BEEF-vdW predicts that pyrite-type PdF$_{2}$ has a density of states within about 0.4 eV of the Fermi level of 0.825 states/eV per atom.
PBEsol gives monoclinic WMoRuCo$_{5}$ (space group C2, monoclinic) (-2.4% uniaxial strain along [010], other dimensions held) a density of states within about 0.4 eV of the Fermi level of 0.883 states/eV per atom, an energy relative to the unstrained cell of 11.70 meV/atom and a uniaxial stress, positive in tension of -13.90 GPa.
r²SCAN predicts that Ta4Cr3C7 (space group R3) (spins up-up-down) has a density of states within about 0.4 eV of the Fermi level of 0.272 states/eV per atom, a spin polarisation near the Fermi level of -19.68 % and a largest spin moment on one atom of 2.497 μB.
PBEsol predicts that monoclinic Zr$_{4}$Mo$_{4}$SiGe$_{3}$ (space group Pm, monoclinic) has a density of states within about 0.4 eV of the Fermi level of 0.479 states/eV per atom, a shear modulus (Hill average) of 98.51 GPa, a Young's modulus (Hill average) of 251.0 GPa, a Poisson's ratio (Hill average) of 0.274, a longitudinal speed of sound in a polycrystal of 6.238 km/s and a transverse speed of sound in a polycrystal of 3.480 km/s.